Simulation summary

## rutile GeO2, Cu_Ge defect, ground-state configuration in each charge state
r²SCAN results
remark: not checked against measurements
acceptor ionization energy (0/−1): 0.01 eV
∂(ε(0/-1) − E_VBM)/∂P: 1 meV/GPa
pressure coefficient of the (0/-1) transition level relative to the conduction band, as depth below the CBM: 50 meV/GPa

## W adatoms on W(110), surface cell area 1.14 nm²
rev-vdW-DF2 results
remark: lies above a mixture of thinner and denser layers in rev-vdW-DF2
surface work function at 8.8 adsorbates/nm²: 4.64 eV
average net Bader charge on each adsorbate at 8.8 nm^-2: -0.11 e
surface work function at 10.5 adsorbates/nm²: 4.75 eV
average net Bader charge on each adsorbate at 10.5 nm^-2: -0.09 e
surface work function at 12.3 adsorbates/nm²: 4.85 eV
average net Bader charge on each adsorbate at 12.3 nm^-2: -0.08 e

## alpha-quartz SiO2 (P3221), interstitial O, charge 0, C1 symmetry, local vibrational mode: the highest of 2, in a phonon gap
r²SCAN results
remark: its lab check passed, but had no case like this
harmonic ¹⁶O → ¹⁸O isotope shift for the defect O atom: -16.4 1/cm
harmonic ¹⁶O → ¹⁸O isotope shift for an O atom 1.48 Å from the defect O atom: -25.6 1/cm

## the reaction N2H4* → NH2NH* + H* on Ru(0001) precovered with 0.6 cymene per nm², 1.59 nm² cell, cymene: p-cymene
rev-vdW-DF2 results
remark: not checked against measurements
ΔEr (each adsorbed species calculated separately): -0.78 eV

## F loss from PF3* to give PF2* and F* on the Si-terminated (10-11) facet of hexagonal-phase MoSi2
RPBE//rev-vdW-DF2 results
activation energy from the adsorbed reactant: 0.49 eV
apparent activation barrier, referenced to the gas-phase reactant: 0.09 eV

## glassy HfO2, reaction Hf-O + CH3OH → Hf-OCH3 + H-O of one molecule with one Hf-O bond, one representative scissile bond (2.17 Å), attacked Hf centre bound to 7 O, leaving-group O bound to 4 Hf at 101°, 106° and 130° to the scissile bond
transition-state theory on r2SCAN+rVV10 results
remark: not checked against measurements; a learned potential made the glass; other bonds change too; the search is unsure in glasses with a metal; the attacked bond doesn't fully break; a higher saddle may lie on the way; no tunnelling or back reaction
log10 of the reaction rate constant k in s⁻¹ at 400 °C, starting from the molecular precursor state beside the bond: 6.1
lg r at 400 °C (reaction frequency r per bond in s⁻¹, gas uptake equilibrated at 1 bar): -22.6
log10 of the reaction rate constant k in s⁻¹ at 900 °C, starting from the molecular precursor state beside the bond: 9.3
lg r at 900 °C (reaction frequency r per bond in s⁻¹, gas uptake equilibrated at 1 bar): -11.8

## Al(100) without adsorbates, recoil ejection of Al from the surface, kick 50° from the outward normal at a random open azimuth to the Al atom, which has 8 Al-Al bonds to the surface and is outermost, 1.27 nm² cell at 0 K
r2SCAN molecular dynamics results
remark: this method missed its lab check on differences between elements' cohesive energies; it passes close to another atom
threshold recoil energy Eth: 7.74 eV
threshold recoil energy divided by the unrelaxed removal energy: 1.84

## amorphous In-Ga-Zn oxide (In:Ga:Zn = 1:1:2), H that isn't a hydroxyl's at interstitial H (charge 0; with a neutral H atom or a hole on O)
HSE06 on r2SCAN geometries results
remark: a learned potential made the glass; such forms are almost never the stable ones; some sites aren't minima in HSE06; most sites ionize in HSE06
mean ¹H A_iso over 10 sites: 849 MHz
¹H hyperfine Fermi contact term (minimum over 10 sites): 341 MHz
maximum isotropic ¹H hyperfine coupling constant over 10 sites: 1127 MHz
1σ spread in A_iso(¹H) across 10 sites: 223 MHz
isotropic ¹H hyperfine coupling (mean over the 3 sites where it's bonded to 1 Zn): 1073 MHz
isotropic ¹H hyperfine coupling (mean over the 4 sites where it's bonded to 2 Zn): 813 MHz

## an isolated pair of neutral F and Re atoms, lowest electronic state found, relative to the separate atoms
scalar-relativistic LDA results
remark: not checked against measurements; lacks spin-orbit coupling, which matters here
interaction potential at an internuclear distance of 1.4 Å: 0.751 eV
interaction potential at an internuclear distance of 1.5 Å: -2.572 eV
interaction potential at an internuclear distance of 1.6 Å: -4.502 eV

## 0.25 ML O(fcc)/Ir(111)-(2×2), surface Ir atom (bonded to 9 Ir, and to O of the adsorbate; 1.2 Å below the adsorbate-free surface's top heavy atom) beside intact adsorbed O2, adsorption density 0.98 nm⁻²
PBEsol ΔSCF on r2SCAN+rVV10 geometries results
EB(Ir 4f7/2) (EF = 0, calibrated to one experimental line): 60.61 eV
EB(Ir 4f7/2) − EB(substrate Ir 4f7/2): -0.19 eV

## adsorbate-free Si(001)-(2×1), reaction PH2C(CH3)3(g) → PHC(CH3)3* + H* (dissociative adsorption) at the two atoms of one dimer (bare Si and bare Si), 2.36 nm² surface cell
r2SCAN+rVV10 results
remark: this method missed its lab check on barriers
activation barrier from the adsorbed state: 0.79 eV
apparent barrier referenced to separated reactants: -1.02 eV
reverse barrier: 1.49 eV

## Ru_5 on O-terminated TiN(111), O filling every site of the next N layer, lowest-energy geometry found, no chemical reaction with the support
RPBE results
remark: the same calculation in r2SCAN+rVV10 missed its lab check; rests on an intact structure that is metastable against reacting with the surface; an idealized termination
dissociation energy into adsorbed 3-atom and 2-atom clusters: 4.08 eV

## lead interstitial in amorphous Al2O3, in the 0 charge state, mean over the most stable site of each cell
r²SCAN results
remark: not checked against measurements; a learned potential made the glass; charge or spin leaves the guest in some cells
formation energy in the Pb-rich limit (bulk Pb reference): 3.25 eV
solution energy with a gas-phase Pb atom as reference: 0.43 eV

## β-Ga2O3 (C2/m), interstitial Ga, charge +2, spin 1/2, about Cs symmetry, nucleus: O with 4 Ga at 1.90 to 2.12 Å, 1.9 Å from the atom with the most spin, mean of 2 alike
r2SCAN on HSE06 geometries results
remark: this charge is never the stable one
¹⁷O nuclear quadrupole coupling e²Qq/h: 1.80 MHz
N↑ − N↓ in the atom's Voronoi cell: 0.064 electrons

## glassy InGaZnO4, reaction Ga-O + HF → Ga-F + H-O of one molecule with one Ga-O bond, lowest value found among bonds of this type
r2SCAN+rVV10 results
remark: this method missed its lab check on reaction energies; a learned potential made the glass; the search is unsure in glasses with a metal; the attacked bond doesn't fully break
ΔrE relative to the infinitely separated molecule and glass, negative if exoergic: -1.50 eV

## bare Mo(110), reaction MoCl5 → MoCl4* + Cl* at a full inhibitor layer of pyrrole (bound by pyrrole → C4H4N* + ½ H2; 4.6 per nm²), less one molecule per cell,, 1.54 nm² cell
rev-vdW-DF2//r2SCAN+rVV10 results
remark: not checked against measurements; other bonds change too; the inhibitors move aside, over an unknown barrier
reaction energy from the separated reactants to the adsorbed products: -2.88 eV